Simulation summary

At the r2SCAN+D4 level, monoclinic InGaAl2O6 [Cm, no. 8] (remark: doubtful: it includes the strain energy of another functional's geometry) shows a formation energy from the elements of -2.60 eV per atom. According to r2SCAN, monoclinic Ga2AlAs3 [Cm, no. 8] (remark: doubtful: it includes the strain energy of another functional's geometry) has a formation energy from the elements of -0.51 eV per atom. At the PBEsol level, TaNbC2 [P-6m2] shows a formation energy from the elements of -0.45 eV per atom. At the PET-OMAD-S (machine-learned potential) level, BaSrCd2 [Fm-3m] shows a formation energy from the elements of -0.30 eV per atom.